DFT results

Compound & Method & Product H-Cl distance for the bond that was broken [Å] & Mayer bond order of the broken H-Cl bond in the product & Product Mo-Cl bond length (bond formed by the reaction) [Å] & Mo–Cl Mayer bond order in the product (new bond) & Product H-O bond length (bond formed by the reaction) [Å] & H–O Mayer bond order in the product (new bond) \\
\hline
the gas-phase addition MoOF4 + HCl → Mo(OH)ClF4 & ωB97X-D3(BJ) & 2.84 & 0.00 & 2.30 & 1.09 & 0.97 & 0.93 \\